Calculated properties

- La5SSe5 (C2/m): r2SCAN+rVV10 elastic constant C11 112 GPa, elastic constant C12 22.7 GPa, elastic constant C13 42.9 GPa, elastic constant C22 165 GPa, elastic constant C23 21.8 GPa, elastic constant C33 112 GPa
- B4ScZr (P6/mmm): DFT (r2SCAN) atomic volume 10.2 Å³/atom
- SrCrCuAs2 (I-4m2): DFT (r2SCAN) DOS at EF 0.38 per eV per atom
- AgCu4Mg (F-43m): DFT (r2SCAN) volume-normalized absorption cross section of a small nanosphere in water (400–700 nm) 23 μm²/μm³, volume-normalized absorption cross section of a small nanosphere in water (700–1350 nm) 1.5 μm²/μm³
- F5PuZn (C2/c): DFT (r2SCAN) net spin moment 0.00 Bohr magnetons per atom
- TiCl4·5H2O (C2/c): r2SCAN+rVV10 conduction-band effective mass 7.90 m_e
- AgCu2Mg (Pmmn): DFT (r2SCAN) occupation n_3d per Cu atom 9.8, occupied Cu 3d band centre relative to EF -2.89 eV, occupation n_4d per Ag atom 9.9, occupied Ag 4d band centre relative to EF -5.53 eV
- Cl5In2LiMn (Cmc2_1): r2SCAN+U+rVV10 density-of-states mass of conduction electrons 1.5 m_e, conduction band effective density of states Nc at room temperature 4.5e+19 cm^-3, energy of the next same-spin conduction band above the lowest conduction band 0.34 eV, mh* 1.3 m_e, m*_DOS,h 1.9 m_e, 300 K effective density of valence-band states NV 6.7e+19 cm^-3
- AlGa2Zr5 (I4/mcm): DFT (r2SCAN) on-site magnetic moment m_Ga -0.04 μB, on-site magnetic moment m_Al -0.05 μB
- Ba2MoO6Th (I4/m): r2SCAN+U formation energy from the elements -3.15 eV/atom
- Cl18CsGdNb6 (R3): r2SCAN+rVV10 average partial charge on cesium by Bader partitioning 0.88 e, average partial charge on gadolinium by Bader partitioning 2.12 e, average partial charge on niobium by Bader partitioning 1.39 e, average partial charge on chlorine by Bader partitioning -0.63 e
- BaHo2NiO5 (Immm): r2SCAN+U density-of-states mass of conduction electrons 0.76 m_e, conduction band effective density of states Nc at room temperature 1.7e+19 cm^-3, energy of the next same-spin conduction band above the lowest conduction band 0.73 eV, mh* 1.6 m_e, m*_DOS,h 2.5 m_e, 300 K effective density of valence-band states NV 1e+20 cm^-3
- Ge2La5Ni (Pbam): DFT (r2SCAN) absolute value of the nuclear quadrupole coupling constant of germanium 18.5 MHz, frequency of the uppermost Ge NQR line 2.96 MHz
- MgAg3Au (Cmcm): DFT (r2SCAN) average Bader volume of Mg 5.9 Å³, average Bader volume of Ag 18.7 Å³, average Bader volume of Au 24.5 Å³
- tantalite (iron(II) tantalate): r2SCAN+U calculated band gap Eg 2.32 eV
- CF2GdKO3 (Fddd): DFT (r2SCAN) site-averaged Gd spin moment (incl. induced contributions) 7 μB
- BaCo3O14P4 (P2_1/c): hybrid DFT (HSE06) maximum absolute local magnetic moment on Co (atomic-sphere integration) 2.66 μB
- Au2Pd9Y (P4/mmm): DFT (r2SCAN) Fermi-level DOS including spin-orbit effects 0.91 per eV per atom
- CuO7P2Pb (P2_1/c): DFT (r2SCAN) formation energy from the elements -2.00 eV/atom
- AgInTe3Zn (Cm): r2SCAN+rVV10 elastic constant C46 -5.0 GPa
- AgPaS4Sr (Imma): hybrid DFT (HSE06) calculated band gap Eg 1.87 eV
- AuGa3Sc3 (Imm2): DFT (r2SCAN) total spin magnetic moment with spin-orbit coupling 0.61 μB per formula unit
- CrMoS4 (P-6m2): r2SCAN+rVV10 DOS at EF 0.066 per eV per atom
- Ni6Ge2Sb (P-62m): DFT (r2SCAN) bulk modulus 168 GPa
- AlBa3ClSe4 (Pnma): r2SCAN+rVV10 shifted to the HSE06 gap direct absorption onset at α = 1 μm⁻¹ 4.13 eV, calculated absorption edge offset above Eg 0.35 eV, direct absorption onset at α = 10 μm⁻¹ 4.47 eV, direct optical absorption coefficient α at λ = 589 nm 0.00 per μm, ideal solar cell efficiency for a 0.5 μm thick absorber with direct absorption only 0.0 %
- ordered Rb0.5Na0.5N2 (I4_1/amd): hybrid DFT (HSE06) calculated band gap Eg 0.00 eV
- NpO6SbTl (Imma): r2SCAN+U energy above the convex hull 43 meV atom⁻¹, mass per unit volume 7.15 g/cm^3
- Y5AlS4 (I4/m): DFT (r2SCAN) lightness in the CIE L*a*b* color space 69, color coordinate a* 3, colour coordinate b* 6, C* value in CIELAB color space 7
- CsRb2AcF6 (C2/m): DFT (r2SCAN) calculated band gap Eg 5.99 eV
- BaZnP2O7 (barium zinc pyrophosphate) (P-1): DFT (r2SCAN) energy above the convex hull 0.0 meV atom⁻¹, cohesive energy of the solid 5.37 eV/atom, mass per unit volume 4.34 g/cm^3
- Mo6Fe7 (R-3m): DFT (r2SCAN) fractional change in magnetic moment per fractional change in volume 1.87, bulk modulus B 188 GPa
- AgBaSr2 (Pnma): DFT (r2SCAN) formation energy from the elements -0.14 eV/atom